Simulation summary

H loss from Si2H6* to give SiH3SiH2* and H* on the Si-terminated (111) facet of CoSi2 already carrying 5.4 Co adatoms per nm², simulation cell of 1.12 nm² in the surface plane by rev-vdW-DF2 (remark: this method missed its lab check on clean surfaces' barriers; no saddle was found on the path; a reactant or product has no intact minimum) -> proposed-path E_max relative to infinitely separated product adsorbates 0.67 eV, energy of the highest point on the proposed path relative to the gas-phase reactant -2.66 eV
interstitial H near the interface of Al2O3 on Ge(001), 3.9 Å into the Ge from interface 1, the upper (001) face of Ge against Al2O3, bonded to 2 Ge at charge +1, bonded to 1 Ge at charge -1, Fermi level at the VBM of Ge, against H2 molecules by HSE06 (remark: one site in one model; not checked against measurements) -> formation energy, charge state +1 1.19 eV, formation energy, charge state 0 1.59 eV, formation energy, charge state -1 1.88 eV
monoclinic HfO2(001) surface after amination, with 3.8 bridging NH2 per nm² and 3.8 bridging OH per nm², loss peak (mostly the symmetric N-H stretch of NH2 bonded to two Hf) in the infrared difference spectrum (after less before, reacting groups only, field normal to the surface, 20 cm-1 line width) of the step N-H* + HfCl4 → N-HfCl3* + HCl, lateral cell size 1.1 nm² by r2SCAN+rVV10 (remark: not checked against measurements; the product may have lower forms) -> per-cell reduction in infrared intensity IIR, from peak height as a single-line equivalent 4.2 km/mol
2×2 Al-adatom reconstruction of clean AlN(0001), reaction PH3(g) → PH2* + H* (dissociative adsorption; PH2 goes to the Al rest atom and H to the Al adatom) at an adatom and the nearest rest atom (bare Al and bare Al), periodic cell with a 1.00 nm² cross section by transition-state theory on rev-vdW-DF2//r2SCAN+rVV10 (remark: r2SCAN+rVV10 missed its lab check on barriers; a lower path may exist; one fragment hasn't reached its own site) -> log10 reaction rate (s⁻¹ per free site, from the gas, 1 Torr, 1350 °C) 4.4, log10 reaction rate (s⁻¹ per free site, from the gas, 1 Torr, 1600 °C) 4.3, log10(k/s⁻¹) from the adsorbed state at 1100 °C 11.3, log10(k/s⁻¹) from the adsorbed state at 1350 °C 11.6, log10(k/s⁻¹) from the adsorbed state at 1600 °C 11.8
layered hexagonal AlN co-doped with 8.33 cat% Zn and 8.33 cat% Ti, held flat, epitaxial constraint: wurtzite-phase (0001), biaxial strain -2%, single quasirandom configuration, Al40Zn4Ti4N48 by PBEsol (remark: not checked against measurements) -> lattice constant a 3.082 angstrom, unit-cell edge c 4.578 angstrom
Si4O5N2/Si(001) interface, interstitial H (charge -1; 1.0 Å into the Si from the interface; nearest its centre are H at 0.0 Å, Si at 1.5 Å and O at 2.4 Å) in a stack by PBEsol on HSE06 geometries (remark: atoms' shifts narrowly missed their lab check; one small model of the interface; a bond of the stack has broken) -> change in initial-state Si 2p binding energy caused by the defect at one atom 3.1 Å from its centre -0.57 eV, change in initial-state O 1s binding energy caused by the defect at one atom 3.1 Å from its centre -0.27 eV, change in initial-state N 1s binding energy caused by the defect at one atom 3.2 Å from its centre -0.34 eV, change in initial-state Si 2p binding energy caused by the defect at one atom 3.3 Å from its centre -0.24 eV, change in initial-state Si 2p binding energy caused by the defect at one atom 3.4 Å from its centre -0.32 eV, change in initial-state Si 2p binding energy caused by the defect at one atom 3.6 Å from its centre -0.26 eV
perovskite CaTiO3 with 6 Ba for Ca and 6 Zr for Ti in 8 formula units, one quasi-random cell, stress-free, space group P1 by r2SCAN+rVV10 (remark: not checked against measurements) -> O contribution to the valence band maximum 0.98, Ti weight at the conduction band minimum (CBM) 0.61, Zr weight at the conduction band minimum (CBM) 0.28, O weight at the conduction band minimum (CBM) 0.06
interstitial H near the monoclinic ZrO2(001)/amorphous SiO2 interface, within amorphous SiO2, 0.7 Å off interface 1, attached to 1 O in charge state q = +1, to 1 Si in charge state q = -1 by HISS (remark: one site in one model; its depth differs with its charge; the same calculation in HSE06 missed its lab check) -> effective Hubbard correlation energy U of the defect at charge 0 -4.26 eV
2×1-reconstructed Ge(100) with each dimer atom terminated by one H, reaction Ge-H* + SiH(NMe2)3 → Ge-SiH(NMe2)2* + HNMe2 (ligand exchange on a hydrogen-ended surface), 1.28 nm² slab cell by ωB97M-V//r2SCAN+rVV10 (remark: not checked against measurements) -> barrier height referenced to the adsorbed state 0.91 eV, apparent activation energy (TS relative to the separated reactants) 0.22 eV, reverse barrier height with respect to the products in their adsorbed state 0.26 eV
inward diffusion of N at the Al-terminated γ-TiAl(110) surface, indices of the four-atom cell, 1.5 N atoms/nm², from its most stable site on the surface to that up to 2.15 Å deep by BEEF-vdW + harmonic transition-state theory on rescaled rev-vdW-DF2 geometries and vibrations (remark: not checked against measurements) -> rate constant at 200 °C expressed as log₁₀(k/s⁻¹) -5.0, rate constant at 300 °C expressed as log₁₀(k/s⁻¹) -1.8, rate constant at 400 °C expressed as log₁₀(k/s⁻¹) 0.4
vitreous Si2N2O, reaction Si-N + H2S → Si-SH + H-N of one molecule with one Si-N bond, product, representative 1.75 Å bond, attacked Si with 1 O + 3 N neighbours, leaving N with 3 Si neighbours at 87° and 134° to the bond by r2SCAN+rVV10 (remark: a learned potential made the glass; the attacked bond doesn't fully break) -> distance between the attacked Si and the leaving N 1.93 angstrom, interatomic distance from the attacked Si center to the S of the reacting molecule 2.20 angstrom, distance between the attacking molecule's sulfur and the transferring hydrogen 2.86 angstrom, distance between the leaving N and the transferred H 1.04 angstrom
amorphous mixed oxide of indium, gallium and zinc in the atomic proportions 2:1:2, O atom (bonded to 1 In, 1 Ga and 1 Zn; 2.96 Å from the defect) at interstitial H (charge +1; as a hydroxyl; nearest metals Ga at 2.4 Å, Zn at 2.4 Å, Ga at 2.9 Å, Zn at 3.0 Å and In at 3.3 Å) by LAK on r2SCAN geometries (remark: such values missed their lab check; a learned potential made the glass) -> oxygen-17 quadrupolar coupling C_Q 4.76 MHz